Calculated properties

Cu(111) (clean surface), reaction MoO2(acac)2 → MoO2(acac)* + acac* (MoO2(acac)2 = bis(acetylacetonato)dioxomolybdenum), A = 1.48 nm², P = 10 Pa by transition-state theory on r2SCAN+rVV10 (remark: this method missed its lab check on sticking probabilities; a higher saddle may lie on the way; crowded by its periodic images; the product can fall back, so it assumes a further step that takes 1 s; the saddle may be that of another motion; with estimated vibrations) => log10 of the net rate per site in s⁻¹ at 150 °C, ignoring competing reactions -6.0, log10 of the net rate per site in s⁻¹ at 250 °C, ignoring competing reactions -5.2, log10 of the net rate per site in s⁻¹ at 350 °C, ignoring competing reactions -4.6, log10 of the net rate per site in s⁻¹ at 450 °C, ignoring competing reactions -4.6
hydroxylated monoclinic HfO2(-111), with 2.3 terminal OH and 2.3 bridging OH per nm², reaction O-[C3H9Si]* + Hf(NMe2)4 → O-Hf(NMe2)3* + [C3H9Si]NMe2 (Hf(NMe2)4 = tetrakis(dimethylamido)hafnium) at a full inhibitor layer of (dimethylamino)trimethylsilane (bound by SiMe3(NMe2) + H* → SiC3H9* + C2H7N; 3.1 per nm²), less one molecule per cell,, 1.31 nm² cell by HSE06-D3(BJ)//r2SCAN+rVV10 (remark: not checked against measurements; the reference layer relaxed to a lower form) => reaction energy to the adsorbed products, relative to the separated reactants -0.19 eV, energy of the separated products relative to the separated reactants -1.86 eV
clean NiSi(010) (Pnma setting, b the shortest axis), reaction [C6H5N]H* + Hf(NMe2)4 → [C6H5N]Hf(NMe2)3* + HNMe2 (Hf(NMe2)4 = tetrakis(dimethylamido)hafnium) at a full inhibitor layer of aniline (bound by aniline → C6H6N* + H*; 2.7 per nm²), A = 1.13 nm², P = 10 Pa by transition-state theory on r2SCAN+rVV10 (remark: not checked against measurements; an unconfirmed saddle; other bonds change too; the slab has a lower form; with estimated vibrations) => k$_{B}$ T² d ln k/dT for the reaction from the adsorbed state at 250 °C 1.31 eV, log10 of the forward prefactor in s⁻¹ at 250 °C, with the adsorbed state as the initial state 8.2, decadic logarithm of the rate coefficient in s⁻¹ for reaction out of the adsorbed state at 250 °C -4.4, common logarithm of the rate coefficient for the reverse process (per second) at 250 °C 3.9, log10 of the reactive uptake coefficient at 250 °C -14.4
bare TiN(100) slab, reaction [CH3O]* + Mo(cht)(CO)3 → [CH3O]Mo(cht)(CO)2* + CO (Mo(cht)(CO)3 = tricarbonyl(cycloheptatriene)molybdenum) at a full inhibitor layer of trimethoxy(propyl)silane (bound by Si(nPr)(OMe)3 → SiC5H13O2* + CH3O*; 1.7 per nm²), 1.78 nm² of surface per supercell by r2SCAN+rVV10 (remark: a spectator ligand has slipped on or left its metal; an unconfirmed saddle) => transition-state Bader charge of the reacting O atom -1.21 e, transition-state Bader charge of the reacting Mo atom 1.44 e, transition-state Bader charge of the reacting C atom 1.14 e
Ru(0001) (clean surface), reaction Ru(tmm)(CO)3 → Ru(tmm)(CO)2* + CO* (Ru(tmm)(CO)3 = tricarbonyl(trimethylenemethane)ruthenium) at a full inhibitor layer of (3-aminopropyl)triethoxysilane (bound by APTES → SiC9H22NO3* + ½ H2; 1.3 per nm²), 1.57 nm² of surface per supercell by optB88-vdW//r2SCAN+rVV10 (remark: not checked against measurements; the inhibitors move aside, over an unknown barrier; the top may be a constrained point on the way into the layer) => energy of the transition state with respect to the separated reactants -0.27 eV, transition-state energy difference between the inhibited and uninhibited surfaces (inhibited − uninhibited, each at its best site) 2.88 eV
bare W(110), SiH2I2 adsorbed on a full inhibitor layer of butanethiol (bound by BuSH → C4H9S* + ½ H2; 6.1 per nm²), 1.48 nm² cell, gas at 10 Pa by transition-state theory on optB88-vdW//r2SCAN+rVV10 (remark: not checked against measurements; with estimated vibrations) => log10 of the equilibrium fractional coverage by the intact molecule at 400 °C, ignoring reactions -10.8
SiO$_{2}$(101) (α-cristobalite, 4.9 surface Cl/nm²), reaction Cl* + Hf(NEtMe)4 → NEtMe* + HfCl(NEtMe)3 (Hf(NEtMe)4 = tetrakis(ethylmethylamido)hafnium), 1.63 nm² of surface per supercell by r2SCAN+rVV10 => transition-state Bader charge of the reacting Si atom 3.27 e, transition-state Bader charge of the reacting N atom -1.26 e
0.50 ML O/Mo(110) in the (2×1) phase (3-fold hollow sites), MoO2Cl2 adsorbed on a full inhibitor layer of aniline (bound by aniline → C6H6N* + ½ H2; 3.9 per nm²), 1.82 nm² of surface per supercell by optB88-vdW//r2SCAN+rVV10 (remark: not checked against measurements) => molecular ΔE$_{ads}$ (negative for binding) -0.62 eV
Si0.5Ge0.5(100), with OH on each dimer's Si and H on its Ge, on alternate sides of the row, reaction Ge-H* + Ru(EtCp)2 → Ge-Ru(EtCp)* + EtCpH (Ru(EtCp)2 = bis(ethylcyclopentadienyl)ruthenium) at a full inhibitor layer of (dimethylamino)trimethylsilane (bound by SiMe3(NMe2) + H* → SiC3H9* + C2H7N; 3.3 per nm²), 1.22 nm² cell by optB88-vdW//r2SCAN+rVV10 (remark: not checked against measurements; a structure isn't fully relaxed; from a constrained structure, not a true saddle; one random arrangement of the alloy) => energy of the transition state with respect to the separated reactants 5.75 eV, transition-state energy relative to the adsorbed state 6.50 eV, transition-state energy difference between the inhibited and uninhibited surfaces (inhibited − uninhibited, each at its best site) 5.02 eV
amorphous Al$_{2}$O$_{3}$ film surface with an areal OH density of 7.2/nm², reaction O-H* + MoF6 → O-MoF5* + HF at a full inhibitor layer of butylphosphonic acid (bound by BuPO3H2 + OH* → PC4H10O3* + H2O; 5.4 per nm²), 1.11 nm² of surface per supercell by HSE06-D3(BJ)//r2SCAN+rVV10 (remark: not checked against measurements; from a constrained structure, not a true saddle; one patch of a glass that a learned potential made; the reference layer relaxed to a lower form; the slab has a lower form) => transition-state energy difference between the inhibited and uninhibited surfaces (inhibited − uninhibited, each at its best site) 5.66 eV